When a (110) film of MgIrZn (about 9 Å thick, with Al for the outermost Mg) is calculated with DFT-PBEsol, the density of states within about 0.2 eV of the Fermi level is 0.569 states/eV per atom. We ran vdW-DF-C09 on LaRuIrP2(100) surface in P4/nmm (film 4.2 angstroms in thickness) (remark: doubtful: it includes the strain energy of another functional's geometry) and found that its surface energy is 1.90 J/m². We ran DFT-PBEsol on Si7C3Ge4 in P1 and found that its density of states within about 0.4 eV of the Fermi level is 0.108 states/eV per atom. When CdSnGe2O6(001) surface in C2/c (film 5.3 angstroms in thickness) is calculated with DFT-HSE06, the electron affinity is 3.43 eV. When Fe4CoNiSn6 in Immm is calculated with DFT-PBEsol, the mean distance from Ni to its 10 nearest neighbours is 2.611 Å. When a (001) slab of Ca2CdO3 (around 10 Å thick, {110} surface in the parent cubic setting) is calculated with rMGGAC, the ionization energy is 3.40 eV. When a neutral cobalt-on-manganese antisite defect (Co_Mn) in Ca3CoMnO6 in R-3c (44-atom simulation cell) is calculated with DFT-PBEsol, the net spin moment of the cell is 22 μB and the largest spin moment on one atom is 2.617 μB. We ran HSE12 on EuZnSbF(100) surface in P4/nmm (film 8.5 angstroms in thickness) (remark: doubtful: this k-mesh is coarse for a metal) and found that its electron affinity is 2.33 eV. We ran DFT-PBEsol on Au3CuGa2(001) surface in Pmmn (film 10.8 angstroms in thickness) and found that its surface energy is 1.06 J/m². When Gd2CoAl4Ge2(001) surface in I4/mmm (film 9.7 angstroms in thickness) is calculated with DFT-r2SCAN, the magnetic moment is 1.63 μB per atom. When Mg2Zn4SSe5 in P3m1 is calculated with DFT-r2SCAN, the calculated widest gap near the Fermi level is 2.160 eV and the calculated gap between filled and empty levels is 2.160 eV. When Zr5FePt2(100) surface in Pbam (film 7.2 angstroms in thickness) is calculated with DFT-PBEsol, the surface energy is 1.59 J/m². When a neutral vacancy on the sulfur sublattice (V_S) (site 4 of 6) in TaW2S6 in Cm (27-atom simulation cell) is calculated with r2SCAN+D3(BJ), the density of states within about 0.4 eV of the Fermi level is 0.340 states/eV per atom. We ran DFT-r2SCAN on UFe2CSi(100) surface in Cmcm (film 3.7 angstroms in thickness) (remark: doubtful) and found that its magnetic moment is 0.06 μB per atom. We ran DFT-HSE06 on Ga6AlSb7 in R3 and found that its calculated widest gap near the Fermi level is 0.948 eV and its calculated gap between filled and empty levels is 0.948 eV. When a neutral Sr vacancy in Sr2Pd4AuGa3 in P-4m2 (30-atom cell, from the pure elements) is calculated with DFT-PBEsol, the formation energy is 3.53 eV. We ran DFT-r2SCAN on a neutral H interstitial in Mn2O3 in Ia-3 (40-atom cell, O-rich) and found that its formation energy is 1.97 eV. When phosphorus replacing arsenic (P_As) (site 4 of 7) in Ga4Al3As7 in Imm2 (substituted fraction x = 1/14) is calculated with DFT-r2SCAN, the substitution energy is -0.09 eV. When the (110) surface of MoCu4 in I4/mmm (3.6 Å film) is calculated with DFT (LDA) (remark: doubtful: it includes the strain energy of another functional's geometry), the surface energy is 2.49 J/m². When TaMnPt2(100) surface in I4/mmm (film 3.9 angstroms in thickness) is calculated with PBEsol+SOC, the surface energy is 2.60 J/m². When Si substituting for As in Ba2CdAsBi in Cmc21 (1 in 6) is calculated with SG4, the substitution energy is 1.92 eV. We ran MACE-MPA-0 (machine-learned potential) on Rb2MnHgCl6(100) surface in Fm-3m (film 7.2 angstroms in thickness) (remark: not the ground state) and found that its surface energy is 0.14 J/m². When Zr4PdPt3In8 in I4/mmm is calculated with DFT-PBEsol, the bulk modulus is 124 GPa. When rhenium replacing germanium (Re_Ge) in CuAl2-type FeGe2 (substituted fraction x = 1/16) is calculated with DFT-r2SCAN, the lattice constant a is 5.931 Å, the lattice constant c is 4.887 Å, the mean distance from the doped site to its 15 nearest neighbours is 2.855 Å and the change in volume per atom is -0.234 %. We ran MS1 on Hg4S3Te in Pmn21 (remark: doubtful: it includes the strain energy of another functional's geometry) and found that its formation energy is -0.14 eV per atom. When Pd3PtO2Cl4 in C2/m is calculated with DFT-r2SCAN, the formation energy is -0.58 eV per atom. We ran DFT-PBEsol on nickel replacing iron (Ni_Fe) in Fe2TlS2 in I4/mmm (substituted fraction x = 1/10) and found that its density of states within about 0.4 eV of the Fermi level is 0.645 states/eV per atom. When tellurium replacing gallium (Te_Ga) in SC16 GaAs in Pa-3 (substituted fraction x = 1/32) is calculated with DFT-PBEsol (remark: doubtful), the substitution energy is 1.63 eV. When a neutral vacancy on the nitrogen sublattice (V_N) (site 2 of 3) in Ca2MnWN4 in Pmn2_1 (32-atom simulation cell) is calculated with r2SCAN50, the calculated gap between filled and empty levels is 2.671 eV, the net spin moment of the cell is 1 μB and the largest spin moment on one atom is 4.341 μB. We ran optPBE-vdW on scheelite-type LiScF4(001) surface (film 12.5 angstroms in thickness) and found that its calculated band gap is 6.05 eV. When the (11-20) surface of Ge5Si4C in R3m (7.6 Å film) is calculated with HISS, the calculated band gap is 0.39 eV. We ran PBEsol+SOC on Sn substituting for Sb in RbKNaSb in F-43m (1 in 8) (remark: doubtful: the moment doesn't fit the electron count, so bands are partly filled on this k-mesh) and found that its net spin moment of the cell is 0.697 μB, its largest spin moment on one atom is 0.154 μB and its largest orbital moment on one atom, in size is 0.035 μB.